a collision-limit estimate on r²SCAN-D4//PBE0-D3(BJ) predicts that the gas-phase reaction BMe2(OH) → BMe(OH) + Me (remark: not checked against measurements) has a maximum possible log10 k∞ at 200 °C, k∞ in s⁻¹ of -25.7, a maximum possible log10 k∞ at 300 °C, k∞ in s⁻¹ of -18.0 and a maximum possible log10 k∞ at 400 °C, k∞ in s⁻¹ of -12.5.
r²SCAN-D4//ωB97X-D3(BJ) gives gaseous ZnCl(OAc) (name: (acetato)chlorozinc) (remark: not checked against measurements) an ionisation energy (vertical) of 10.11 eV, an adiabatic ionization potential with rearrangement of the cation of 10.12 eV, an EA_ad of 0.94 eV and a vertical detachment energy (VDE) of the anion of 2.23 eV.